At the DFT-PBEsol level, V substituting for Ta in Ca2Ta2O7 (space group C2/m) (1 in 6) shows a substitutional energy of 1.48 eV.